Computed values

1. B$_2$PSb [R3m], [0001] axis strained uniaxially by +1.5%: CAM-B3LYP theoretical direct band gap 5.034 eV